DFT results

Calculations on trigonal VPtS₂Se₂ (space group P-3m1) ((0001) plane strained biaxially by +1.6%, remaining dimensions unchanged) with PBE+D3(BJ) yield a net magnetic moment μ of 0.20 μB/atom.

Calculations on MnSnCl6 (space group R3) with LDA+U yield a net magnetic moment μ of 0.62 μB/atom.